First-principles data

- CaPdIn2, (001) film, about 8 Å thick, with Cd for the outermost In: DFT (r2SCAN) work function 3.85 eV
- cubic InSnZn (F-43m), (110)-oriented surface, 9.3 Å thick: hybrid DFT (HSE06) work function 4.08 eV
- hexagonal Bi2GaZr6 (P-62m), (10-10)-oriented surface, 19.9 Å thick: DFT (r2SCAN) work function 3.59 eV
- CuC2NH2Br, Te(Br) defect in a sheet, 25% Te doping: DFT (LDA) (remark: doubtful) work function 4.57 eV
- orthorhombic Ge3Y (Cmcm), (110)-oriented surface, 11.8 Å thick: DFT (r2SCAN) work function 3.13 eV
- MgVGe (P4/nmm), (100) surface, 7.6 Å film: AM05 work function 3.86 eV
- Ca3La2 (R-3m), (11-20) surface, 7.5 Å film: r²SCAN+SOC work function 2.78 eV
- triclinic Ag7Cu2 (P-1), (100)-oriented surface, 19.2 Å thick: DFT (r2SCAN) (remark: doubtful: a label or description may not fit the structure that was computed) work function 4.13 eV
- monoclinic Ge3SiTiW (C2), (100)-oriented surface, 6.3 Å thick: DFT (r2SCAN) work function 4.51 eV
- hexagonal Al3CoLa3Sn2 (P-62m), (10-10)-oriented surface, 12.8 Å thick: HSE12s work function 3.12 eV
- AlSiTa, (0001)-oriented slab, approximately 11 Å thick, with In on the outermost Al sites: hybrid DFT (HSE06) work function 4.16 eV
- tetragonal Ir2Rh (I41/amd), (001)-oriented surface, 17.2 Å thick: DFT (r2SCAN) work function 5.38 eV
- orthorhombic Au4Si (C2221), (110)-oriented surface, 14.0 Å thick: DFT (r2SCAN) work function 5.00 eV
- tetragonal BiYZr (P4/nmm), (100)-oriented surface, 10.8 Å thick: rev-vdW-DF2 work function 3.80 eV
- cubic IrMgNiSc (F-43m), (110)-oriented surface, 8.8 Å thick: hybrid DFT (HSE06) work function 3.90 eV
- monoclinic AgCaGa4 (C2/m), (110)-oriented surface, 10.2 Å thick: hybrid DFT (HSE06) work function 4.02 eV
- hexagonal AsCaPt (P-6m2), (11-20)-oriented surface, 4.2 Å thick: DFT-PBEsol work function 3.64 eV
- trigonal AgIr2Mg6 (P-3m1), (11-20)-oriented surface, 6.8 Å thick: DFT-PBEsol work function 3.98 eV
- tetragonal InLaMgSr (P4mm), (110)-oriented surface, 11.1 Å thick: DFT-PBEsol work function 2.95 eV
- BaCaZn, (100)-oriented slab, film thickness ~14 Å, plane indexed on the ordered lattice, Cd replacing the outermost Ca atoms: HISS+SOC work function 2.69 eV
- Sc2PTe2 (R-3m), sheet, 2 layers: r²SCAN-L work function 5.57 eV
- ZrTiNbN3 (C2/c), (010) surface, 4.7 Å film: HSE12s work function 2.88 eV
- ZrSHBr (R3m), sheet, 4 layers: r²SCAN+D3(BJ) (remark: doubtful) work function 7.02 eV
- Ir4Co (I4/m), (110) surface, 4.2 Å film: HSE12s (remark: doubtful) work function 5.11 eV